r2SCAN meta-GGA gives an O atom (bonded to 2 In and 2 Ga; 3.93 Å from the defect) at an O vacancy holding one H (charge +1; as H on metal; the missing O was bonded to 3 In and 1 Ga; nearest metals Ga at 2.0 Å, In at 2.1 Å, In at 2.2 Å, In at 2.4 Å and In at 3.6 Å) in amorphous indium gallium oxide with an atomic In:Ga ratio of 3:1 (remark: such values missed their lab check; a learned potential made the glass) a ¹⁷O C_Q of 1.06 MHz and a quadrupole asymmetry parameter η of 0.19.